Simulation summary

| crystal | symmetry | system | functional | remark | result | measured |
|---|---|---|---|---|---|---|
| 2H-PbI$_2$ | - | ultrathin sheet, 2-layer | PBE+D3(BJ) | - | cleavage energy 0.20 J/m2 | - |
| V$_6$SiAs | Pm$\bar{3}$ | substitutional Ge impurity at the As site, 1 out of 4 | r²SCAN | - | lattice constant a 4.701 Å; mean distance from the doped site to its 12 nearest neighbours 2.643 Å; change in volume per atom 0.198 % | - |
| ordered Sn$_{0.25}$Ge$_{0.75}$ | Fmm2 | substitutional As impurity at the Sn site, 1 out of 8 | revPBE | doubtful: it includes the strain energy of another functional's geometry | substitution energy 0.22 eV | - |
| BiSbSeTe2 | R3m | - | PET-OMat-S+D3(BJ) (machine-learned potential) | - | lowest optical phonon at the zone centre (negative if imaginary) 46.08 cm⁻¹ | - |
| Pt$_3$PdSi$_4$ | P2$_1$/m | - | r²SCAN | - | density of states within about 0.4 eV of the Fermi level 0.234 states/eV per atom | - |
| hexagonal LaCl$_3$ | - | - | PBE | - | lattice constant a 7.593 Å; lattice constant c 4.372 Å; density 3.732 g/cm³; mean distance to the nearest neighbour 2.957 Å; shortest distance between two atoms 2.957 Å | a = 7.483, c = 4.364 Å (hexagonal), density = 3.84 g/cm³ (298 K) |
| LiGaS$_2$ | R3m | (11$\bar{2}$0) face, 7.2-Å-thick slab | HSE06@PBE | - | ionization energy 7.12 eV | - |
| NiSi2 | Fm-3m | (111) surface, 12.6 Å film | r²SCAN | - | density of states within about 0.2 eV of the Fermi level 0.292 states/eV per atom | - |
| LiAg$_3$ | P6$_3$/mmc | (10$\bar{1}$1) face, 10.1-Å-thick slab | PBEsol | - | work function 3.59 eV | - |
| Zn$_2$PBr | R3m | substitutional As impurity at the P site, ε$_{biaxial}$ = +1%, strain plane (0001) in the ordered-cell basis, doping level 1/7 | PBEsol+D3(BJ) | doubtful: it includes the strain energy of another functional's geometry | substitution energy 0.15 eV | - |
| ordered W$_{0.5}$Mo$_{0.5}$SeS$_{0.5}$Te$_{0.5}$ | - | ultrathin sheet | HSE06@PBE | doubtful | electron affinity 3.73 eV | - |
| SbVSe$_4$ | Imma | (110) face, 10.3-Å-thick slab | PBE | - | work function 5.08 eV | - |
| CuPt-ordered InP$_{0.5}$As$_{0.5}$ | - | - | PBE0@PBE | - | computed smallest direct gap 1.343 eV | - |
| Ta$_3$Ge$_5$Si | C2 | substitutional Zr impurity at the Ta site (next to 7 Ge and 3 Si), 1 out of 9 | MACE-MPA-0 (machine-learned potential) | - | substitution energy -0.70 eV | - |
| BaSrZrTiO6 | I-4 | - | PBEsol | doubtful | hole mass (harmonic mean over directions) 1.383 m_e | - |
| α-cristobalite SiO2 | P41212 | (001) surface, 6.9 Å film | LDA | - | surface energy 2.27 J/m2 | SiO2 (phase not stated): mean surface energy = 0.3 J/m² |
| Sn3S2Se4 | P3m1 | Bi substituting for Sn (site 2 of 3), 1 in 12 | r2SCAN+D3(BJ) | - | substitution energy 1.14 eV | - |
| ordered Mg$_{0.5}$Zn$_{0.5}$O | Pmc2$_1$ | (010) face, 11.2-Å-thick slab | PBEsol | - | electron affinity 3.49 eV | - |
| AuAg3 | P63/mmc | (0001) surface, 7.1 Å film | PBEsol | - | mean distance to the nearest neighbour 2.857 Å; distance between the film's outermost nuclei 4.686 Å; shortest distance between two atoms 2.848 Å | - |
| galena (PbS) | - | (001) face, 9.0-Å-thick slab | PBE | - | ionization energy 4.49 eV | PbS (Fm-3m): ionisation energy = 5 eV (photoemission threshold) |
| TaW$_2$N$_3$ | P$\bar{6}$m2 | - | r2SCAN+SOC | - | density of states within about 0.2 eV of the Fermi level 0.445 states/eV per atom | - |
| InGaNAs | P3m1 | (11$\bar{2}$0) face, 3.8-Å-thick slab | PBEsol | - | ionization energy 5.36 eV | - |
| La$_4$N$_2$S$_3$ | Pnnm | (100) face, 10.2-Å-thick slab | r2SCAN+D3(BJ) | - | ionization energy 4.45 eV | - |
| Ru2Al3 | I4/mmm | (001) surface, 14.3 Å film | BLYP | - | surface energy 0.83 J/m2 | - |